First-principles data

We ran HSE06 hybrid DFT on a nearest-neighbor Mo_{In}–Si_{In} pair in c-In2O3 (charge +2, spin 1, on the In site with 6 O at a mean 2.19 Å and the In site with 6 O at a mean 2.19 Å, about C1 symmetry, nucleus: In with 6 O at 2.15 to 2.37 Å, 3.3 Å from the atom with the most spin) (remark: the isotropic part lacks core polarization) and found that its A_iso(¹¹⁵In) is 156 MHz and its anisotropic ¹¹⁵In hyperfine interaction constant b (A∥ = a + 2b) is 1.73 MHz.
We ran HSE06 hybrid DFT on a nearest-neighbor B_{In}–H_{i} pair in zinc blende InP [F-43m, cubic] (charge 0, spin 1/2, about C3v symmetry, nucleus: In with 4 P at 2.54 to 2.55 Å, 2.54 Å from the atom with the most spin, mean of 3 alike) (remark: this charge is never the stable one; the isotropic part lacks core polarization) and found that its A_iso(¹¹⁵In) is -79.8 MHz and its anisotropic ¹¹⁵In hyperfine interaction constant b (A∥ = a + 2b) is -1.95 MHz.